Simulation summary

RPBE//rev-vdW-DF2 run on the reaction CH3CH2OH* → CH3CH2O* + H* on Pt(111) finished: transition-state energy relative to the gas-phase reactant = 1.00 eV
optB88-vdW//rev-vdW-DF2 run on reaction SiH2I2* → SiHI2* + H* on Si-terminated PtSi(011) (axes b < a < c) precovered with 3.8 CH3 per nm², 1.58 nm² cell (remark: the same calculation in rev-vdW-DF2 missed its lab check on clean surfaces' barriers; any barrier to entering the layer is left out) finished: transition-state energy relative to the gas-phase reactant = -0.46 eV
RPBE//rev-vdW-DF2 run on reaction AlH3(N(CH3)3)* → AlH3* + N(CH3)3* on Al-terminated RuAl(100) precovered with 1.9 PF3 per nm², 1.07 nm² cell (remark: only an estimate, as no saddle converged; a reactant or product has no intact minimum) finished: transition-state energy relative to the gas-phase reactant = -0.62 eV, ΔE_TS relative to the clean surface (gas-phase reference for both) = 0.04 eV
rev-vdW-DF2 run on SiH₃Cl* dissociation into SiH₂Cl* and H* on Si-terminated TaSi₂(101̄2) with 15.7 preadsorbed F atoms per nm², 1.53 nm² cell (remark: this method missed its lab check on clean surfaces' barriers; the layer has a lower arrangement that the search missed; the surface itself rearranges; counts from the reactant's rearranged layer; the top may be too high, as its layer is in a higher form than the reactant's; the search may have missed a lower arrangement of the layer; may include a further rebuilding of the surface; the saddle is mainly another motion than the bond's breaking) finished: transition-state energy relative to the gas-phase reactant = 0.81 eV
r2SCAN+rVV10//rev-vdW-DF2 run on the reaction N2H4* → NH2NH* + H* on Ru(0001) precovered with 2.9 tmm per nm², 1.02 nm² cell, tmm: trimethylenemethane (remark: the same calculation in rev-vdW-DF2 missed its lab check on clean surfaces' barriers; any barrier to entering the layer is left out) finished: transition-state energy relative to the gas-phase reactant = -0.14 eV
rev-vdW-DF2 run on dissociation of adsorbed HCOOH to adsorbed HCO and OH on the Mo(110) surface with (CH₃)₃CN preadsorbed at a coverage of 1.7 nm⁻², 1.75 nm² cell (remark: this method missed its lab check on clean surfaces' barriers; any barrier to entering the layer is left out) finished: transition-state energy relative to the gas-phase reactant = -1.46 eV
optB88-vdW//rev-vdW-DF2 run on reaction NiCp(NO)* → Ni(cyclo[CCHCHCHCH])(NO)* + H* on Al/Ni-terminated NiAl(110) precovered with 10.7 H per nm², 0.94 nm² cell (remark: the same calculation in rev-vdW-DF2 missed its lab check on clean surfaces' barriers; the barrier may be too high, as the path starts above the reactants' lowest state; the layer rearranges into a higher form than its reference, and a lower one may exist) finished: transition-state energy relative to the gas-phase reactant = 0.25 eV, ΔE_TS relative to the clean surface (gas-phase reference for both) = 0.82 eV
rev-vdW-DF2 run on reaction H₂O₂* → OOH* + H* on Rh(111) precovered with 1.3 hfac per nm², 1.57 nm² cell, hfac: hexafluoroacetylacetonate (remark: this method missed its lab check on clean surfaces' barriers; any barrier to entering the layer is left out; only an estimate, as no saddle converged; a reactant or product has no intact minimum) finished: transition-state energy relative to the gas-phase reactant = -0.17 eV
r2SCAN+rVV10//rev-vdW-DF2 run on the reaction AlH2(dmap)* → AlH(dmap)* + H* on Al/Cu-terminated θ-CuAl2(101), dmap: 1-dimethylamino-2-propoxide (remark: the same calculation in rev-vdW-DF2 missed its lab check; the path may not begin at the reactant's pose) finished: transition-state energy relative to the gas-phase reactant = -1.91 eV
rev-vdW-DF2 run on reaction SiH3CH3* → SiH2CH3* + H* on Si-terminated MnP-type RhSi(011) (axes b < a < c) precovered with 8.8 CH3 per nm², 1.58 nm² cell (remark: this method missed its lab check on clean surfaces' barriers; the layer has a lower arrangement that the search missed; the barrier may be too high, as the path starts above the reactants' lowest state; counts from the reactant's rearranged layer; the top may be too high, as its layer is in a higher form than the reactant's; the search may have missed a lower arrangement of the layer) finished: transition-state energy relative to the gas-phase reactant = 0.98 eV
optB88-vdW//rev-vdW-DF2 run on CH₃OH* → CH₃O* + H* on Ir(111) precovered with 2.9 PF₃/nm², 1.03 nm² cell (remark: the same calculation in rev-vdW-DF2 missed its lab check on clean surfaces' barriers; any barrier to entering the layer is left out) finished: transition-state energy relative to the gas-phase reactant = 0.02 eV
optB88-vdW//rev-vdW-DF2 run on AlH(CH₃)₂* → AlH(CH₃)* + CH₃* on Br-precovered, Al-terminated Al₃Ti(110) (8.6 Br/nm²), 1.4 nm² cell (remark: the same calculation in rev-vdW-DF2 missed its lab check on clean surfaces' barriers; the layer has a lower arrangement that the search missed; the barrier may be far too high, as the path may not begin at the reactant's lowest pose; the surface itself rearranges; counts from the reactant's rearranged layer; may include a further rebuilding of the surface; only an estimate, as no saddle converged) finished: transition-state energy relative to the gas-phase reactant = 0.44 eV